Compound, Space group, Case, Method, Remark, "Bond distance r_Na–Cl (bond with the largest elongation, shear strain 49%) [Å]"
table salt, "Fm-3m, #225", "in shear on (111) along [11-2], other stresses relaxed", r²SCAN, past the first instability in r2SCAN, 3.376